Calculated properties

HSE gives the (110) surface of MgCu2SnSe4 (Pmn21) (10.6 Å thick film) a computed energy gap of 1.64 eV.

HISS gives the (010) surface of In5N2P3 (Cm) (3.9 Å thick film) an ionization potential of 6.31 eV.

HSE gives rhombohedral Sb (R-3m) a density of electronic states g(E) within roughly 0.4 eV on either side of the Fermi level of 0.127 states/eV per atom.

r²SCAN+rVV10 gives rhenium incorporated on the molybdenum sublattice (Re_Mo) (10-fold site) in ordered W0.5Mo0.5STe (Pmm2) (1/4 substitution) a cell length a of 3.348 Å, a lattice constant b of 13.56 Å, a unit-cell parameter c of 5.807 Å, a mean distance between the dopant and its 2 nearest neighbours of 2.351 Å and a volumetric strain based on volume per atom of -0.008 %.

r²SCAN gives Mg2Zr4In9Pb (Cm) (middle pair) a cell length a of 12.62 Å, a lattice constant b of 8.917 Å, a unit-cell parameter c of 12.67 Å and a shortest Pb–Pb distance of 4.278 Å.

SG4 predicts that Mg substituting for Al (site 2 of 3) in Ga2Al3AsSb4 (P1) (1 in 12) has a computed largest energy gap near the Fermi level of 0.352 eV and a computed highest occupied to lowest unoccupied eigenvalue gap of 0.000 eV.

DFT-LDA gives the (110) surface of Pd8In (I4/mmm) (17.6 Å thick film) (remark: doubtful: it includes the strain energy of another functional's geometry) a surface energy per unit area of 2.18 J/m².

r²SCAN+SOC gives a neutral N vacancy (site 1 of 7) in Zr4Mo4CN7 (Pm) (32-atom cell, from the pure elements) (remark: doubtful: it includes the strain energy of another functional's geometry) a defect formation energy of 2.93 eV.